Calculated properties

ordered Ga0.875Al0.125As (F-43m) was studied in HSE06+D3, where its computed band gap equals 1.72 eV.
MgZrN2 (R-3m) was studied in DFT (r2SCAN), where its volume equals 11.5 Å³ per atom.
Ba8Ti3Nb4O24 (P3m1) was studied in r²SCAN+rVV10, where its volume equals 13.9 Å³ per atom.
Pb2CdI6 (P-31m) was studied in r²SCAN+rVV10, where its energy of formation equals -0.71 eV per atom.
The (01-13) surface of Mg3HfCu8 (P3m1) was studied in DFT (r2SCAN), where its surface energy equals 1.55 J/m².
Within DFT (r2SCAN), the (101) surface of Bi4P3Te (Pm) is found to have a surface energy of 0.22 J/m².
Within DFT (r2SCAN), KMgSbTe3 (P21/m) is found to have an electronic permittivity by r2SCAN of 8.37.
SrBi2Se4 (R-3m) was studied in r²SCAN+rVV10, where its energy of formation equals -0.96 eV per atom.
Zr4CoCu (I422) was studied in DFT (r2SCAN), where its net moment equals 0.00 μB per atom.
K2NiF4-type Ba2SnO4 was studied in hybrid DFT (HSE06), where its computed band gap equals 4.46 eV.
ordered Mg0.2Zn0.8O (P3m1) was studied in DFT (r2SCAN), where its energy of formation equals -1.89 eV per atom.
CdTiNb2O8 (P2) was studied in DFT (r2SCAN), where its bulk modulus equals 160 GPa.